Calculated properties

Calculations on CoCu₅ (P4/mmm) with EAM (force field) yield a lowest zone-center optical phonon frequency (negative if imaginary) of 84.63 cm-1. With OFR2, we obtain for InSb₂Se₄ (C2/m) (47% unlike-species pairs, C2/m ordering) (remark: doubtful: it includes the strain energy of another functional's geometry) a relative energy vs. the C2/m ordering with 40% heteroatomic pairs of -0.192 meV per atom. With hybrid DFT (HSE06), we obtain for LiAgScAlSe₄ (Ama2) a relative energy vs. I4̄ ordering of 77.97 meV per atom. Calculations on MgVH₆ (R3̄m) with GAM yield a near-Fermi-level density of states (DOS, window half-width ≈ 0.2 eV) of 0.348 states/eV per atom, a spin polarization P close to the Fermi level of 67.15 % and a maximum local spin moment of 1.411 Bohr magnetons. Calculations on Ba₃SiS₄O (R3m) (under 2 GPa pressure) with DD-PBE0 yield a calculated minimum direct band gap of 4.454 eV. Calculations on BaCu₂O₂ (I4₁/amd) (-1% [100] uniaxial strain) with DFT-PBEsol yield an electron band mass of 0.34 mₑ. With revTPSS, we obtain for IrPb₂ (C2/m) a near-Fermi-level density of states (DOS, window half-width ≈ 0.2 eV) of 0.528 states/eV per atom. Calculations on Hf₂Co₆C (Fm3̄m) with PET-OMat-S (machine-learned potential) yield a mean atomic volume of 11.6 Å³ per atom. Calculations on TiNiGe (P4/nmm) with MACE-MPA-0 (machine-learned potential) (remark: without LO-TO splitting) yield a highest optical phonon frequency at Γ of 274 cm-1. With WC, we obtain for NiAlPb (F-43m) a lowest zone-center optical phonon frequency (negative if imaginary) of 177.6 cm-1. Calculations on WSn₂S₄Se₂ (P6̄m2) with TPSSh (remark: doubtful: the step to a band edge, which was taken from another method's bands, may not hold here) yield a calculated minimum direct band gap of 1.234 eV. Calculations on Hf₄Ru₃Zn (P4/mmm) with SevenNet-l3i5 (machine-learned potential) yield a Hill-averaged shear modulus G_H of 33.80 GPa, a Young's modulus E in the Hill approximation of 94.91 GPa, a C11 of 212.0 GPa, a C12 of 148.2 GPa, a C13 of 141.8 GPa and a C33 of 196.3 GPa. Calculations on NiGe2 (Fm-3m) with DFT (LDA) yield a mean atomic volume of 14.8 Å³ per atom. Calculations on ZrTi2WC4 (C2/m) with SevenNet-l3i5 (machine-learned potential) yield a Hill-averaged shear modulus G_H of 154.1 GPa, a Young's modulus E in the Hill approximation of 385.0 GPa, a Poisson's ratio (Voigt–Reuss–Hill average) of 0.249, a longitudinal sound speed in the polycrystalline material of 7.647 km s⁻¹, a v_t (polycrystal) of 4.421 km s⁻¹ and a Debye temperature Θ_D from the average sound velocity of 656.5 K. With DFT-PBEsol, we obtain for CoNiCu (P3m1) (under 12 GPa pressure) a near-Fermi-level density of states (DOS, window half-width ≈ 0.2 eV) of 0.994 states/eV per atom, an average v_F of 3.136 10⁵ m/s, a spin polarization P close to the Fermi level of -65.13 %, a maximum local spin moment of 1.502 Bohr magnetons, a MAE per atom (> 0 for easy axis) of 0.034 meV per atom and a MAE density (easy axis if positive) of 0.541 MJ/m³. Calculations on CsRb₂I₃Br₆ (C2/m) with DFT (r2SCAN) yield an electron band mass of 0.91 mₑ. With optB86b-vdW, we obtain for MgAg₅P (P4/mmm) (remark: doubtful: it includes the strain energy of another functional's geometry) a formation enthalpy of 0.01 eV atom⁻¹. Calculations on AgSbS₁₆F₆ (C2/c) (under 1 GPa pressure) with PET-OMAD-S+D3(BJ) (machine-learned potential) yield a lowest zone-center optical phonon frequency (negative if imaginary) of -26.50 cm-1. Calculations on Cu₉AuSn₂ (P4/mmm) with DFT-PBEsol yield a near-Fermi-level density of states (DOS, window half-width ≈ 0.4 eV) of 0.296 states/eV per atom, a Hill-averaged shear modulus G_H of 52.26 GPa, a Young's modulus E in the Hill approximation of 139.7 GPa, a C11 of 193.9 GPa, a C12 of 107.6 GPa and a C13 of 124.3 GPa. Calculations on V₂CrRh₅ (Cm) with r2SCAN+rVV10 (remark: doubtful) yield a relative energy vs. the Amm2 ordering with 100% heteroatomic pairs of 47.76 meV per atom. With SevenNet-0 (machine-learned potential), we obtain for NbW₇ (P4/mmm) (+3.6% [110] uniaxial strain) a mean atomic volume of 16.5 Å³ per atom. With vdW-DF2, we obtain for PtTi7 (Fm-3m) (remark: doubtful: the average over energy may be far from the value at the Fermi level itself, and can even change the other way) a near-Fermi-level density of states (DOS, window half-width ≈ 0.2 eV) of 1.724 states/eV per atom. With PET-MAD-S 1.6 (machine-learned potential), we obtain for V₇AlN₂ (Fm3̄m) (remark: without LO-TO splitting) a highest optical phonon frequency at Γ of 739 cm-1. With r2SCANh, we obtain for AuAsSe4 (C2/c) a calculated minimum direct band gap of 1.369 eV.